* (-111)-oriented monoclinic HfO2 after surface hydroxylation (2.3 × 10¹⁴ terminal and 2.3 × 10¹⁴ bridging OH groups/cm²), intact adsorbed MeSO3H, θ = 0.76 nm⁻²: r2SCAN on r2SCAN+rVV10 geometries (remark: at best metastable, as a reacted form is lower) ΔE_vac relative to the adsorbate-free surface -0.97 eV
* In-Ga-Zn oxide (amorphous, 2:2:1 metal atomic ratio), O atom (bonded to 2 In and 1 Ga at 1.83 to 2.20 Å), quenched structure 6, no defects: LAK on r2SCAN geometries (remark: such values missed their lab check; a learned potential made the glass) C_Q(¹⁷O) 3.51 MHz
* bilayer of α-In2Se3-type Ga2S3 (fourfold side down) in AbBcA AbBcA stacking, stacking order: bottom → top, anions: uppercase: optB86b-vdW (remark: not checked against measurements) electrostatic potential step Δφ across the slab (vacuum above minus below) -2813.9 mV
* AlH3(N(CH3)3) on Ni(111): r2SCAN+rVV10//rev-vdW-DF2 (remark: the same calculation in rev-vdW-DF2 missed its lab check on binding energies) ΔG_ads (harmonic approximation, 200 °C, 10 Pa) -1.97 eV, ΔG_ads (harmonic approximation, 300 °C, 10 Pa) -1.71 eV, ΔG_ads (harmonic approximation, 400 °C, 10 Pa) -1.45 eV